CrO(PO4) (space group Cc, monoclinic); r²SCAN+U; volume 11.6 Å³ per atom
TiMnCu4Al2 (space group P4/mmm, tetragonal); DFT (r2SCAN); electrons per atom (filled shells, Ti 3d) 3.1; band centre from the Fermi level (filled shells, Ti 3d) -2.11 eV; electrons per atom (filled shells, Mn 3d) 5.6; band centre from the Fermi level (filled shells, Mn 3d) -3.17 eV; electrons per atom (filled shells, Cu 3d) 9.7; band centre from the Fermi level (filled shells, Cu 3d) -3.78 eV
Ag6TaNbTe8 (space group P-4m2, tetragonal); r²SCAN+rVV10; electrons per atom (filled shells, Te 5s) 1.8; band centre from the valence band top (filled shells, Te 5s) -11.22 eV; electrons per atom (filled shells, Te 5p) 4.5; band centre from the valence band top (filled shells, Te 5p) -2.61 eV
CaV4O4(PO4)4 (space group P-1, triclinic); r²SCAN+U; energy of formation -2.45 eV per atom
Cs2RbK(TeO3)2 (space group P-3m1); DFT (r2SCAN); electron mass (in the ab plane) 1.1 m_e; electron mass (along c) 4.3 m_e
La6P2Te3Se (space group C2/m, monoclinic); hybrid DFT (HSE06); computed band gap with spin-orbit coupling 0.00 eV
C2H8CaO6P2 (space group C2/c, monoclinic); r²SCAN+rVV10; mean electron mass 0.59 electron masses
YbNb2O6 (space group C2/m); DFT (r2SCAN); computed band gap 0.00 eV
CuPtO3 (space group Cmmm, orthorhombic); DFT (r2SCAN); cohesive energy with spin-orbit coupling 4.21 eV/atom
Mn2CoRh (space group Imm2, orthorhombic); DFT (r2SCAN); states at the Fermi level 0.56 per eV per atom
GeAsSe (space group Pnna, orthorhombic); r²SCAN+rVV10; hole density of states mass 4.6 m_e; effective density of valence states at 300 K 2.5e+20 per cm³; distance to the next valence band 0.00 eV
LiHSeO3 (space group P2_12_12_1, orthorhombic); DFT (r2SCAN); mean Bader charge (Li) 0.91 e; mean Bader charge (H) 0.64 e; mean Bader charge (Se) 2.08 e; mean Bader charge (O) -1.21 e
ordered Ba0.8Ca0.2Te (space group R-3m, rhombohedral); r²SCAN+rVV10; nearest neighbours (Ca–Te) 3.28 Å; nearest neighbours (Ba–Te) 3.49 Å
MnF4 (space group Pnma); r²SCAN+U+rVV10; energy of formation -2.40 eV per atom [experiment: MnF4 (phase not stated): formation enthalpy -1108 kJ/mol (298 K)]
AgCuAl2Te4 (space group I-42m, tetragonal); r²SCAN+rVV10; field gradient Vzz (Al) 0.42 ×10²¹ V/m²; field gradient's asymmetry (Al) 0.00; quadrupole coupling size (Al) 1.48 MHz; highest NQR line (Al) 0.445 MHz; field gradient Vzz (Te) -23.6 ×10²¹ V/m²; field gradient's asymmetry (Te) 0.77
TmCuB5O10 (space group Ibam, orthorhombic); DFT (r2SCAN); bulk modulus 140 GPa
Pb3Te2I2 (space group C2/m, monoclinic); r²SCAN + spin-orbit coupling; valence spin splitting 0.00 meV; valence spin splitting coefficient α 0.00 eV Å; conduction spin splitting 0.00 meV; conduction spin splitting coefficient α 0.00 eV Å
Zr2CN (space group P4/mmm); DFT (r2SCAN); electrons per atom (filled shells, Zr 4d) 2.6; band centre from the Fermi level (filled shells, Zr 4d) -4.03 eV; electrons per atom (filled shells, C 2p) 3.3; band centre from the Fermi level (filled shells, C 2p) -3.46 eV; electrons per atom (filled shells, N 2p) 4.1; band centre from the Fermi level (filled shells, N 2p) -4.85 eV
BaMg3Au (space group Pm-3m, cubic); DFT (r2SCAN); interband ε2 (0.5 eV) 18; interband ε2 (0.75 eV) 18; interband ε2 (1 eV) 21; interband ε2 (1.25 eV) 26; interband ε2 (1.5 eV) 23; interband ε2 (2 eV) 18
TlV2Cl6 (space group C2/m, monoclinic); r²SCAN+U+rVV10; net moment 0.56 μB per atom
LaFe2In (space group Pmma, orthorhombic); DFT (r2SCAN); mean Bader charge (La) 1.29 e; mean Bader charge (Fe) -0.29 e; mean Bader charge (In) -0.72 e
PuB4 (space group P4/mbm, tetragonal); DFT (r2SCAN); electrons per atom (filled shells, Pu 6d) 2.1; band centre from the Fermi level (filled shells, Pu 6d) -4.54 eV; electrons per atom (filled shells, Pu 5f) 5.3; band centre from the Fermi level (filled shells, Pu 5f) -1.19 eV; electrons per atom (filled shells, B 2p) 2.3; band centre from the Fermi level (filled shells, B 2p) -4.96 eV
Sc8Co2Ru (space group C2/m, monoclinic); DFT (r2SCAN); volume 19.4 Å³ per atom
Ti2RhGe2 (space group P4/mbm, tetragonal); DFT (r2SCAN); states at the Fermi level 0.52 per eV per atom